Calculations on Mg2Zn2SSeTe2 (Pm) with AM05 yield an energy of mixing from Mg4SSeTe2 and Zn4SSeTe2 in the Pm structure of 22.18 meV/atom.
Calculations on a T′-phase CuLa$_2$O$_4$(1 0 0) slab (t$_{film}$ = 4.0 Å) with DFT-PBEsol (remark: doubtful: it includes the strain energy of another functional's geometry) yield a surface energy of 1.16 J/m2.
Calculations on an As dopant on a S site (As$_\text{S}$) in a sheet of S$_2$W (7.14% As-doped) with DFT-PBE (remark: doubtful) yield a net spin moment of the cell of 0.332 μB and a largest spin moment on one atom of 0.034 μB.
With DFT-PBEsol, we obtain for Cd2MgZnTe4 (I-4) an energy of formation of -0.49 eV/atom.
Calculations on a Co dopant on a Ni site (Co$_\text{Ni}$) (next to 4 In and 8 Ni) in FeInNi$_6$ (P4/mmm) (4.17% Co-doped) with DFT-PBEsol yield a density of states within about 0.4 eV of the Fermi level of 0.888 states/eV per atom, a spin polarisation near the Fermi level of -38.67 %, a net spin moment of the cell of 21.86 μB and a largest spin moment on one atom of 2.754 μB.
Calculations on Mg2HgZnTe4 (C2) with DFT-PBE yield a hole mass (harmonic mean over directions) of 0.264 m_e.
Calculations on Si$_5$Sn$_3$ (P$\bar{4}$3m) with DFT-PBE yield a density of 3.991 g/cm³, a mean distance to the nearest neighbour of 2.492 Å, a lattice constant a of 5.911 Å, a mean distance from Si to its 4 nearest neighbours of 2.534 Å and a mean distance from Sn to its 4 nearest neighbours of 2.609 Å.
Calculations on AlN$_4$Sc$_2$Y (Pmmm) with DFT-r2SCAN yield a mean electron mass of 0.28 m_e.